formula	system	functional	remark	result
O interstitial in amorphous In-Ga-O (In:Ga = 1:2)	at a site where it rests at charge 0 as a peroxide ion, with O bonded to Ga at 1.93 Å, In at 2.58 Å, and O bonded to In at 2.09 Å, In at 2.22 Å, Fermi level at the conduction band minimum, against ½O2	DD-PBE0	a learned potential made the glass; not checked against measurements, and a related check on crystals missed; a single hole may be bound too weakly; one site in one model	formation energy (charge -1) -0.16 eV
SiCl2I adsorbed on Si-terminated Mo3Si(110)	-	optB88-vdW//rev-vdW-DF2	the same calculation in rev-vdW-DF2 missed its lab check	formation energy (against HCl(g), SiH4(g), HI(g) and H2(g)) -4.06 eV
interstitial O in amorphous In-Zn oxide (In:Zn = 5:1)	at a site where it rests at charge 0 as a peroxide ion, with O bonded to In at 2.19 Å, In at 2.26 Å, In at 2.37 Å, and O bonded to In at 2.18 Å, Zn at 2.20 Å, In at 2.23 Å, Fermi level at the conduction band minimum, against ½O2	HSE06	a learned potential made the glass; not checked against measurements, and a related check on crystals missed; one site in one model	formation energy (charge 0) 0.65 eV; formation energy (charge -2) -0.37 eV
CCHCHC adsorbed on Ir(211)	-	optB88-vdW//rev-vdW-DF2	the same calculation in rev-vdW-DF2 missed its lab check	formation energy (against CH4(g) and H2(g)) 3.92 eV
NH adsorbed on Si-terminated IrSi(011) (axes b < a < c)	-	optB88-vdW//rev-vdW-DF2	the same calculation in rev-vdW-DF2 missed its lab check	formation energy (against NH3(g) and H2(g)) 0.52 eV
atomically adsorbed hydrogen on the silicon-terminated (210) face of TiSi (indexed with b < c < a)	-	RPBE//rev-vdW-DF2	the same calculation in rev-vdW-DF2 missed its lab check	formation energy (against H2(g)) -0.08 eV
atomic H adsorbed on Al-terminated θ-CuAl2(001) precovered with 10.9 F per nm²	1.46 nm² cell	rev-vdW-DF2	this method missed its lab check on clean surfaces; the surface itself rearranges; the layer has a lower arrangement that the search missed; the search may have missed a lower arrangement of the layer; may include a further rebuilding of the surface	formation energy (against H2(g)) -0.16 eV; change in adsorption energy from the clean surface (positive if weaker) -0.06 eV
Rh(CH2CHCHCH2)Cp adsorbed on Rh(211) precovered with 11.2 H per nm²	1.78 nm² cell	rev-vdW-DF2	this method missed its lab check on clean surfaces	formation energy (against Rh(CH2CHCHCH2)Cp(g)) -2.84 eV
F on O's site in amorphous In-Ga-Zn oxide (In:Ga:Zn = 2:1:1)	at an O site originally bonded to Zn at 1.91 Å, Zn at 1.95 Å, In at 2.18 Å, In at 2.28 Å, Fermi level at the conduction band minimum, against ½F2 and ½O2	r2SCAN	a learned potential made the glass; not checked against measurements; one site in one model	formation energy (charge +1) -1.08 eV
near-interfacial O_i defect in an a-HfO₂/a-InGaZn₄O₇ stack	0.5 Å into the amorphous InGaZn4O7 from interface 1, bonded to 1 Ga + 1 Hf + 1 O at charge 0, bonded to 1 Ga + 1 Hf + 2 Zn at charge -2, Fermi level at the VBM of amorphous InGaZn4O7, against O2 molecules	HSE06	one site in one model; not checked against measurements	formation energy (charge 0) 0.48 eV; formation energy (charge -1) 2.68 eV; formation energy (charge -2) 4.39 eV
HCOO* on F-precovered Mo(110), 10.7 F nm⁻²	1.12 nm² cell	RPBE//rev-vdW-DF2	the same calculation in rev-vdW-DF2 missed its lab check on clean surfaces; the layer rearranges into a higher form than its reference, and a lower one may exist; the layer has a lower arrangement that the search missed	formation energy (against H2O(g), CH4(g) and H2(g)) 1.30 eV; change in adsorption energy from the clean surface (positive if weaker) 0.32 eV
oxygen vacancy near the a-Al₂O₃/a-InGa₃Zn₂O₈ interface	1.2 Å into the amorphous Al2O3 from interface 1, at a site bonded to 2 Al + 1 Ga, Fermi level at the VBM of amorphous InGa3Zn2O8, against O2 molecules	HSE06	one site in one model; not checked against measurements	formation energy (charge 0) 5.19 eV